optB88-vdW gives rock-salt HfN (sheared by +5.4% between the [110] and [001] axes) a lowest Γ-point phonon frequency excluding acoustic modes (imaginary reported as negative) of 480.7 cm⁻¹.